Computed values

RbCaF3 (Pnma) by vdW-DF3-opt2 => net magnetic moment μ 0.00 μ_B/atom